DFT results

Crystal; Symmetry; Case; Method; Remark; Result
trigonal Pt3SeS3Te2; P3m1; neutral lithium interstitial defect (Li_{i}), 36-atom supercell; DFT (r2SCAN); -; D(E) averaged from about 0.4 eV below to about 0.4 eV above EF 0.300 states/eV per atom
tetragonal Ru4FeIr4(101) surface; I4/mmm; film 13.6 angstroms in thickness; DFT (r2SCAN); -; "D(E) averaged from about 0.2 eV below to about 0.2 eV above EF 1.072 states/eV per atom; spin polarisation in the vicinity of the Fermi level -3.85 %; max. atomic spin moment ms 3.187 μ_B"
Sc3Pt2Al; Immm; -; DFT (PBEsol); -; K0 117 GPa
Nb3V2N5; P-6m2; As substituting for N (next to 3 Nb and 3 V), 1 in 20; hybrid DFT (HSE06); -; substitution energy E_sub 4.8 eV
tetragonal MoGeO4; I41md; -; PET-OMat-S (machine-learned potential); -; average volume per atom 11 A^3/atom
orthorhombic TiGe(001) surface; Cmcm; film 5.5 angstroms in thickness; GAM; -; D(E) averaged from about 0.2 eV below to about 0.2 eV above EF 0.616 states/eV per atom
triclinic CaSb2F12; P-1; sheet, 2-layer slab; HSE06+D3; -; conduction band minimum below the vacuum level 5.1 eV
thortveitite (Sc2Si2O7); C2/m; Ir substituting for Si, 1 in 8; hybrid DFT (HSE06); -; substitution energy E_sub 8.9 eV
rhombohedral YScAsTe(11-20) surface; R3m; film 6.0 angstroms in thickness; hybrid DFT (HSE06); -; calculated bandgap 0.0 eV
tetragonal Pd4Zn2GaSn; P4/mmm; neutral tin-on-palladium antisite (Sn_{Pd}), 32-atom supercell; DFT (PBEsol); -; D(E) averaged from about 0.4 eV below to about 0.4 eV above EF 0.343 states/eV per atom
trigonal molybdenum mononitride (MoN); P31c; -; OFR2; -; D(E) averaged from about 0.4 eV below to about 0.4 eV above EF 0.385 states/eV per atom
rhombohedral Sc3InS; R-3m; -; DFT (r2SCAN); -; D(E) averaged from about 0.4 eV below to about 0.4 eV above EF 0.585 states/eV per atom
orthorhombic LuCuO3(100) surface; Pnma; film 12.2 angstroms in thickness; DFT (PBEsol); -; conduction band minimum below the vacuum level 5.8 eV
monoclinic NiCo2Se4; C2/m; (001) surface, 10.5 Å film; PET-OMat-S (machine-learned potential); -; surface formation energy 1.0 J/m^2
rubidium copper trifluoride (RbCuF3); -; (100) film, about 12 Å thick, with hydrogen in place of the outermost fluorine; DFT (PBEsol); doubtful; magnetic moment 0.1 μB per atom
monoclinic CaMgAg2Au3; C2; -; BEEF-vdW; -; heat of formation -0.4 eV/atom
hexagonal LaIr(10-10) surface; P63/mmc; film 3.8 angstroms in thickness; hybrid DFT (HSE06); -; D(E) averaged from about 0.2 eV below to about 0.2 eV above EF 0.596 states/eV per atom
trigonal Co2AlSi2; P-3m1; substitutional arsenic impurity at the aluminum site (As_{Al}), substituted fraction x = 1/6; AM05; doubtful: it includes the strain energy of another functional's geometry; substitution energy E_sub 1.1 eV
Cu2ZnSiO4; C2/m; (010) surface, 7.0 Å film; hybrid DFT (HSE06); -; IP 5.5 eV
tetragonal lithium aluminum disulfide (LiAlS2); I-42d; -; DFT (PBEsol); -; "G_VRH 20.65 GPa; polycrystalline Young's modulus (Hill) 54.25 GPa; C11 68.77 GPa; C12 32.04 GPa; C13 43.22 GPa; C33 61.69 GPa"
Ba2PrSbO6; R-3; -; BEEF-vdW; -; max. atomic spin moment ms 1.871 μ_B
V2Ti2O7; C2/m; (010) surface, 8.6 Å film; r2SCAN+D3(BJ)-ATM; -; "D(E) averaged from about 0.2 eV below to about 0.2 eV above EF 0.388 states/eV per atom; spin polarisation in the vicinity of the Fermi level 100 %; max. atomic spin moment ms 1.805 μ_B"
tetragonal Hf5MnRh4(110) surface; P4/mmm; film 9.0 angstroms in thickness; hybrid DFT (HSE06); -; calculated bandgap 0.0 eV
full-Heusler LiRhGa2; -; -; r2SCAN+rVV10; -; D(E) averaged from about 0.4 eV below to about 0.4 eV above EF 0.356 states/eV per atom